Simulation summary

Crystal & Symmetry & Case & Functional & Remark & Largest atomic spin magnetic moment [μB] & lab value \\
\hline
rokühnite (Cl2FeH4O2) & - & ε_biax = +1% in the (010) plane & HSE06 hybrid DFT & - & 3.410 & - \\
Ag2F7FeZn & Ima2 & - & PBE+U & - & 4.410 & - \\
Ba4NiO12Re2 & R3m & - & r2SCAN meta-GGA & - & 1.640 & - \\
4H-MnO3Sr & P63/mmc & - & r2SCAN meta-GGA & not the ground state & 2.759 & MnO3Sr (cubic perovskite, Pm-3m): ordered moment 2.6 μB (for Mn) \\